{"formula": "encounter complex in the gas-phase protolytic reaction of NbF4I with HI yielding NbF3I2 and HF", "case": "singlet", "xc": "ωB97M-V//ωB97X-D3(BJ)", "remark": "not checked against measurements", "enthalpy at 298 K relative to the separated reactants [kJ/mol]": -17.5}
{"formula": "intermediate of the gas-phase oxidative addition TaHCp2 + SiH4 → TaH2(SiH3)Cp2", "case": "triplet, with both the old and the new bonds", "xc": "r2SCAN-D4//ωB97X-D3(BJ)", "remark": "not checked against measurements; strong spin-orbit coupling is left out", "enthalpy at 298 K relative to the separated reactants [kJ/mol]": 57.8}
{"formula": "pre-reaction complex of the gas-phase ligand exchange MoI4 + SiH(CH3)3 → MoHI3 + SiI(CH3)3", "case": "triplet", "xc": "r2SCAN-D4//ωB97X-D3(BJ)", "remark": "not checked against measurements", "enthalpy at 298 K relative to the separated reactants [kJ/mol]": -30.7}
{"formula": "the reactant complex of the gas-phase ligand exchange Hf(CH3)I3 + Al(CH3)3 → Hf(CH3)2I2 + Al(CH3)2I", "case": "singlet", "xc": "ωB97M-V//ωB97X-D3(BJ)", "remark": "not checked against measurements", "enthalpy at 298 K relative to the separated reactants [kJ/mol]": -74.0}
{"formula": "encounter complex in the gas-phase protolytic reaction of MoOCl3F with HF yielding MoOCl2F2 and HCl", "case": "singlet", "xc": "PW6B95-D3(BJ)//ωB97X-D3(BJ)", "remark": "not checked against measurements", "enthalpy at 298 K relative to the separated reactants [kJ/mol]": -25.9}
{"formula": "the reactant complex of the gas-phase ligand exchange AlHCl2 + AlH3 → AlH2Cl + AlH2Cl", "case": "singlet", "xc": "r2SCAN-D4//ωB97X-D3(BJ)", "remark": "not checked against measurements", "enthalpy at 298 K relative to the separated reactants [kJ/mol]": -136.2}
{"formula": "pre-reaction complex of the gas-phase ligand exchange MoH(O)2Br + AlH3 → MoH2(O)2 + AlH2Br", "case": "singlet", "xc": "PBE0-D3(BJ)//ωB97X-D3(BJ)", "remark": "not checked against measurements", "enthalpy at 298 K relative to the separated reactants [kJ/mol]": -104.1}
{"formula": "encounter complex in the gas-phase protolytic reaction of Ta(NH2)2F3 with NH3 yielding Ta(NH2)3F2 and HF", "case": "singlet", "xc": "PBE0-D3(BJ)//ωB97X-D3(BJ)", "remark": "not checked against measurements", "enthalpy at 298 K relative to the separated reactants [kJ/mol]": -82.5}